1. Sr4 Zn1 (space group I4/mmm): r2SCAN meta-GGA elastic tensor component C11 34.0 GPa, elastic tensor component C12 3.3 GPa, elastic tensor component C13 10.1 GPa, elastic tensor component C33 28.2 GPa, elastic tensor component C44 10.2 GPa, elastic tensor component C66 5.8 GPa
2. C3 Nb4 S3 Ta2 (space group C2/c): r2SCAN meta-GGA average volume per atom 14 Å^3/atom
3. Br2 I2 Mn1 Na2 (space group Cmmm): r²SCAN+U+rVV10 VB1–VB2 splitting in the spin channel of the VBM 0.49 eV
4. Co2 La6 Mg1 (space group C2/m): r2SCAN meta-GGA magnesium electric field gradient (V_zz) -0.59 ×10²¹ V/m², quadrupole asymmetry parameter for magnesium 0.67, magnitude of e²qQ/h at the Mg site 2.85 MHz, highest nuclear quadrupole resonance frequency of magnesium 0.794 MHz, cobalt electric field gradient (V_zz) 10.5 ×10²¹ V/m², quadrupole asymmetry parameter for cobalt 0.05
5. Au2 Sr1 Zn3 (space group C2/m): r2SCAN meta-GGA ρλ along the worst axis 41.3 ×10⁻¹⁶ Ω m²
6. Ba2Ir2Ga2B (space group C2/m): r2SCAN meta-GGA unscreened free-electron (Drude) plasma energy 2.92 eV, smallest principal value of unscreened ħω_p 2.61 eV, first (lowest) plasmon energy 11.79 eV, solar absorptance of an opaque sample 57 %, daylight transmittance of a 10 nm film 36 %, spectral width of the indefinite-permittivity range 0.00 eV
7. Mg5 Pd1 Pt4 (space group P4/mmm): r2SCAN meta-GGA ratio of absorption cross-section to particle volume for a small sphere suspended in water at wavelengths of 400 to 700 nm 19 μm²/μm³, ratio of absorption cross-section to particle volume for a small sphere suspended in water at wavelengths of 700 to 1350 nm 4.3 μm²/μm³
8. F6 K1 N1 (space group R-3m): r2SCAN meta-GGA calculated E_g (direct) 2.50 eV